Computed values

Bi$_4$S$_5$Se (C2/m, no. 12); SCAN (remark: doubtful: it includes the strain energy of another functional's geometry); formation energy from the elements: -0.25 eV atom⁻¹
Y8Zn2In (C2/m); DFT (LDA) (remark: doubtful: it includes the strain energy of another functional's geometry); formation energy from the elements: -0.18 eV atom⁻¹
MnFe$_3$Co$_{10}$ (Pm, no. 6); MACE-MPA-0 (machine-learned potential); formation energy from the elements: 0.06 eV atom⁻¹
Nb$_2$Ir$_2$GaBi (I-42d, no. 122); r2SCAN+rVV10; formation energy from the elements: -0.46 eV atom⁻¹
Zr$_2$Sn$_3$S$_5$Se$_5$ (Cm, no. 8), ultrathin sheet, 1-layer; DFT-r2SCAN (remark: doubtful: it includes the strain energy of another functional's geometry); formation energy from the elements: -0.90 eV atom⁻¹
Zr5TiSn2 (Pm); PET-OMAD-S (machine-learned potential); formation energy from the elements: -0.38 eV atom⁻¹
PbGe2F6 (C2/m); DFT (LDA) (remark: doubtful: it includes the strain energy of another functional's geometry); formation energy from the elements: -2.30 eV atom⁻¹
NbWSnS$_6$ (Cm, no. 8), ultrathin sheet, 1-layer; r2SCAN+D3(BJ)-ATM; formation energy from the elements: -0.70 eV atom⁻¹
Ga$_2$BN$_3$ (Amm2, no. 38); rev-vdW-DF2; formation energy from the elements: -0.53 eV atom⁻¹
MgZnSSe (R3m, no. 160); DFT-r2SCAN; formation energy from the elements: -1.24 eV atom⁻¹
Ir$_4$Bi$_4$TeS$_3$ (R3, no. 146); DFT-r2SCAN; formation energy from the elements: -0.29 eV atom⁻¹
La$_2$AsSb (P4/mmm, no. 123); DFT-r2SCAN; formation energy from the elements: -1.64 eV atom⁻¹
Cu3NiTe2Se2 (Cmm2); DFT-HSE06; formation energy from the elements: -0.10 eV atom⁻¹
BeCdHgS$_3$ (P3m1, no. 156); MACE-MPA-0 (machine-learned potential); formation energy from the elements: -0.48 eV atom⁻¹
Ti$_2$Pt$_{12}$ZnGa (I4/mmm, no. 139); AM05 (remark: doubtful: it includes the strain energy of another functional's geometry); formation energy from the elements: -0.68 eV atom⁻¹
ZrNiSi (Pnma); MS-PBEl (remark: doubtful: it includes the strain energy of another functional's geometry); formation energy from the elements: -0.90 eV atom⁻¹
Zr$_3$NbCo$_8$ (R3m, no. 160); AM05 (remark: doubtful: it includes the strain energy of another functional's geometry); formation energy from the elements: -0.31 eV atom⁻¹
CoPtCu (P4mm); WC (remark: doubtful: it includes the strain energy of another functional's geometry); formation energy from the elements: 0.00 eV atom⁻¹
CaSc4Zn5 (P4/mmm); mBEEF (remark: doubtful: it includes the strain energy of another functional's geometry); formation energy from the elements: -0.37 eV atom⁻¹
Li4Tl2ICl5 (I-42m); DFT-PBEsol; formation energy from the elements: -1.46 eV atom⁻¹
Mg$_6$Se$_2$STe$_3$ (P31m, no. 157); PET-MAD-S 1.6 (machine-learned potential); formation energy from the elements: -1.28 eV atom⁻¹
K$_4$Si$_2$As$_3$P (Cm, no. 8); DFT-r2SCAN; formation energy from the elements: -0.59 eV atom⁻¹
ZrTi$_2$Sn$_2$S$_{10}$ (C2/m, no. 12), ultrathin sheet, 1-layer; rVV10; formation energy from the elements: -0.98 eV atom⁻¹
VW$_2$Ge$_3$Si$_3$ (I4mm, no. 107); GAM (remark: doubtful: it includes the strain energy of another functional's geometry); formation energy from the elements: -0.57 eV atom⁻¹
RuSn2 (I4/mcm); DFT-HSE06; formation energy from the elements: -0.20 eV atom⁻¹
LiLa$_2$TaO$_6$ (R-3, no. 148); MACE-MPA-0 (machine-learned potential); formation energy from the elements: -3.26 eV atom⁻¹
Ba$_4$Pd$_5$Rh$_3$Cd$_4$ (Cm, no. 8); r2SCAN+D3(BJ) (remark: doubtful: it includes the strain energy of another functional's geometry); formation energy from the elements: -0.35 eV atom⁻¹
Hf$_3$Zr$_2$WSi$_6$C$_{12}$ (P31m, no. 157); DFT-PBEsol; formation energy from the elements: -0.02 eV atom⁻¹
ZrSn$_2$Se$_6$ (P-31c, no. 163); rev-vdW-DF2; formation energy from the elements: -0.61 eV atom⁻¹
Co$_5$Ag$_3$ (P3m1, no. 156); DFT (LDA) (remark: doubtful: it includes the strain energy of another functional's geometry); formation energy from the elements: 0.37 eV atom⁻¹
MgZn$_2$Se$_2$Te (Cm, no. 8); DFT (LDA) (remark: doubtful: it includes the strain energy of another functional's geometry); formation energy from the elements: -0.72 eV atom⁻¹
tetragonal SrZnRhSn2 (No. 129); DFT-PBEsol; formation energy from the elements: -0.53 eV atom⁻¹